First-principles data

[rev-vdW-DF2//r²SCAN+rVV10] HfO2 (amorphous, 6.7 surface F per nm²), reaction MoO2Cl2 → MoO2Cl* + Cl* (with one of the surface's O pulled off it and onto the Mo in the product's settled form), lateral cell area: 1.19 nm² (remark: not checked against measurements; one patch of a glass that a learned potential made; the slab has a lower form): reaction energy (from the separated reactants to the adsorbed products, with the surface annealed) = -1.56 eV
[r²SCAN+rVV10] bare TiN(100), reaction Mo(CO)6 → Mo(CO)5* + CO* at a full inhibitor layer of bis(dimethylamino)dimethylsilane (bound by SiMe2(NMe2)2 → SiC4H12N* + C2H6N*; 1.1 per nm²), 1.78 nm² cell (remark: not checked against measurements): reaction energy (from the separated reactants to the adsorbed products) = -0.40 eV